According to r2SCAN+rVV10, AuFrO2 (space group Cmcm, no. 63) has a number of 5d electrons per gold atom in filled states of 8.8, a barycentre of the filled part of the Au 5d band referenced to the valence band edge Ev of -4.18 eV, a number of 2p electrons per oxygen atom in filled states of 5.0 and a barycentre of the filled part of the O 2p band referenced to the valence band edge Ev of -2.94 eV.